1. cubic BaMg$_{3}$O$_{4}$ (Pm$\bar{3}$m): rigid-ion Morse (force field) (remark: doubtful: the cell and its end members may not have kept one structure) energy of mixing ΔE$_{mix}$ (reference states: MgO and BaO, both in space group Fm$\bar{3}$m) 584.1 meV atom⁻¹
2. tetragonal BaMgO$_{2}$ (P4/mmm): MACE-MPA-0 (machine-learned potential) (remark: doubtful: the cell and its end members may not have kept one structure) energy of mixing ΔE$_{mix}$ (reference states: MgO and BaO, both in space group Fm$\bar{3}$m) 596.9 meV atom⁻¹
3. cubic Ba$_{3}$MgO$_{4}$ (Pm$\bar{3}$m): DFT (LDA) (remark: doubtful: the cell and its end members may not have kept one structure) energy of mixing ΔE$_{mix}$ (reference states: MgO and BaO, both in space group Fm$\bar{3}$m) 382.8 meV atom⁻¹